compound & symmetry & system & theory & remark & result \\
\hline
SnVSe$_4$ & P$\bar{3}$m1 & [1$\bar{1}$00], [0001] shear strain component = +1.2% & PBE+D3(BJ) & - & DOS within ~0.2 eV of E$_F$ 0.441 states/eV per atom; spin polarization ratio near the Fermi energy 69.64 %; maximum site-projected spin moment 1.329 Bohr magnetons; strain energy E$_s$ 0.120 meV/atom; shearing stress 0.139 GPa \\
TiGe & P6$_3$/mmc & - & PBE & - & DOS within ~0.2 eV of E$_F$ 0.293 states/eV per atom; mean Fermi speed 3.269 10⁵ m/s; Voigt–Reuss–Hill shear modulus 17.59 GPa; E$_{VRH}$ 49.22 GPa; Voigt-Reuss-Hill Poisson ratio ν$_{VRH}$ 0.399 \\
NbO2 & I41/amd & on the lattice of TiO2 & PBE & - & DOS within ~0.2 eV of E$_F$ 0.264 states/eV per atom \\
ThCu2Ge2 & I4/mmm & on the lattice of ThPt2Ge2 & PBEsol & - & DOS within ~0.2 eV of E$_F$ 0.332 states/eV per atom \\
WNbPb$_2$O$_6$ & P4/mmm & under 8 GPa & r2SCAN & - & DOS within ~0.2 eV of E$_F$ 0.332 states/eV per atom \\
GeSn7 & P-43m & +1.6% uniaxial strain along [110] & WC & - & DOS within ~0.2 eV of E$_F$ 0.093 states/eV per atom \\
AlLa$_2$As$_3$ & P$\bar{6}$m2 & under 1 GPa & PBE+D3(BJ) & - & DOS within ~0.2 eV of E$_F$ 0.502 states/eV per atom \\
Ti4AlSi3 & Pm & -2.4% biaxial strain in the (010) plane & LDA & - & DOS within ~0.2 eV of E$_F$ 0.523 states/eV per atom \\
VInSrO$_4$ & I4mm & under 5 GPa & r2SCAN & doubtful: the average over energy may be far from the value at the Fermi level itself, and can even change the other way & DOS within ~0.2 eV of E$_F$ 0.343 states/eV per atom \\
TiNbGe2Si2 & C2 & -1.6% biaxial strain in the (100) plane & PBE & - & DOS within ~0.2 eV of E$_F$ 0.283 states/eV per atom; strain energy E$_s$ 8.602 meV/atom; average in-plane normal stress (+ tensile, − compressive) -5.636 GPa \\
IrPt & R-3m & +3% biaxial strain in the (10-10) plane, other dimensions held & PBEsol & - & DOS within ~0.2 eV of E$_F$ 1.494 states/eV per atom; mean Fermi speed 4.367 10⁵ m/s; strain energy E$_s$ 56.89 meV/atom; average in-plane normal stress (+ tensile, − compressive) 19.10 GPa \\
bcc Cr & - & - & PBE & doubtful & DOS within ~0.2 eV of E$_F$ 0.709 states/eV per atom; mean Fermi speed 5.212 10⁵ m/s; free-carrier plasma energy averaged over all directions 7.077 eV; directionally averaged resistivity–mean free path product 5.918 10⁻¹⁶ Ω m² \\